At the an estimate of Ce³⁺'s light (r2SCAN+U ΔSCF and a learned potential's force constants) level, tetragonal Y3Si6N11 (space group P4bm) shows an estimated Stokes shift of Ce³⁺ of 0.35 eV and an estimated width of each of Ce³⁺'s two emission bands at 300 K of 265 meV.

According to HSE06, rhombohedral La2(CN2)3 (space group R-3c) has an energy of formation of -0.80 eV/atom. As measured, La2(CN2)3 (phase not stated) has a formation enthalpy of -0.903 eV/atom (298 K).

According to r2SCAN, cubic Mn4GeSe8 (space group F-43m) has a density of 5.26 g/cm³, an energy above competing phases of 51 meV/atom, a cohesive energy of 3.47 eV/atom and a states at Fermi level of 0.35 per eV per atom.

At the r2SCAN level, tetragonal La2ZnO2 (space group I4/mmm) shows a net moment of 0.00 μB/atom.

According to RPBE, the α-MnAs (10-10) surface has an adsorption energy of N by RPBE of 0.77 eV.

According to r2SCAN, the FeB-type HfSi (210) surface has an adsorption energy of whole CH4 in r2SCAN of -0.22 eV.

According to HSE06, MgGa2SnN4 (space group I-42m) has a calculated band gap of 2.44 eV.

According to r2SCAN+rVV10, the monoclinic Rh5Bi8 (103) surface (space group C2/m) has a work function of 4.14 eV.